DFT results

Formula; System; Functional; Remark; Mean energy of the minority-spin Ce f level in the conduction band (above the valence band edge) [eV]; Bottom of the minority-spin Ce f level in the conduction band (above the valence band edge) [eV]; Top of the minority-spin Ce f level in the conduction band (above the valence band edge) [eV]; Filling of the minority-spin Ce f level in the conduction band [%]; Share on Ce of the minority-spin Ce f level in the conduction band [%]
Ce-doped InGaZnO4 (R3m, 11.1% of In sites substituted, 1.4×10²¹ cm⁻³); non-SOC calculation, crystal with distinct Ga and Zn layers, ordered array of charge-neutral dopants, undoped lattice constants from r2SCAN; LAK on r²SCAN geometries; "not checked against measurements; dopant states pin the Fermi level, so the carrier count is an estimate"; 5.16; 4.96; 5.58; 0.0; 87